Simulation summary

TaV4 [R-3m] by MS-PBEl → DOS near EF (about ±0.2 eV) 1.656 states/eV per atom
Nb2Li4TlKS8 [Pm] by vdW-DF-C09 → electron band mass 1.86 m0
ScInAu2Se3S [P1] by PBEsol → ΔHf -0.61 eV atom⁻¹
MgCaAsI [R-3m], on the lattice of CaMgSbI by rVV10 (remark: without LO-TO splitting) → highest optical phonon frequency at Γ 268 cm^-1
ZrPtZn2 [Cmcm] by MACE-MPA-0 (machine-learned potential) (remark: doubtful: it relaxed to a cell whose proportions differ from the given one's by over 8%) → ΔHf -0.62 eV atom⁻¹
AlZr4SiN2 [P-6m2] by PET-MAD-S 1.6 (machine-learned potential) → K0 141 GPa
Si5C3SnGe [Cm] by optB88-vdW (remark: doubtful: it includes the strain energy of another functional's geometry) → ΔHf 0.21 eV atom⁻¹
ZrRuFeSn [F-43m], +2.4% uniaxial strain along [110] by r²SCAN → average volume per atom 16.1 Å^3/atom